Simulation summary

FeCo4Ga [C2/m] was studied in r²SCAN (remark: metallic, and in good metals electrons carry most of the heat), where its bulk over shear modulus equals 2.10, its longitudinal sound speed equals 5.83 km/s, its transverse sound speed equals 3.14 km/s, its mean sound speed equals 3.51 km/s, its Debye temperature equals 463 K and its minimum lattice thermal conductivity equals 1.3 W/(m K). Within r²SCAN, Ho2Ni2Sn [P4/mbm] (remark: metallic, and in good metals electrons carry most of the heat) is found to have a bulk over shear modulus of 2.47, a longitudinal sound speed of 3.90 km/s, a transverse sound speed of 2.00 km/s, a mean sound speed of 2.24 km/s, a Debye temperature of 249 K and a minimum lattice thermal conductivity of 0.61 W/(m K). YInS3 [R-3] was studied in r²SCAN, where its bulk over shear modulus equals 2.95, its longitudinal sound speed equals 5.24 km/s, its transverse sound speed equals 2.53 km/s, its mean sound speed equals 2.84 km/s, its Debye temperature equals 294 K and its minimum lattice thermal conductivity equals 0.69 W/(m K). Within r²SCAN+rVV10, C8H22I4N2Pb [P21/c] is found to have a bulk over shear modulus of 2.34, a longitudinal sound speed of 2.57 km/s, a transverse sound speed of 1.34 km/s, a mean sound speed of 1.50 km/s, a Debye temperature of 190 K and a minimum lattice thermal conductivity of 0.53 W/(m K).